DFT results

o-HfO₂ [Pca2₁], Hf-site Ta next to Hf-site Sr
functional: r2SCAN
pairing energy (Sr_Hf[-2] + Ta_Hf[+1] -> (Sr_Hf–Ta_Hf)[-1], positive means attraction): 0.52 eV
pairing energy (Sr_Hf[-2] + Ta_Hf[0] -> (Sr_Hf–Ta_Hf)[-2], positive means attraction): 0.22 eV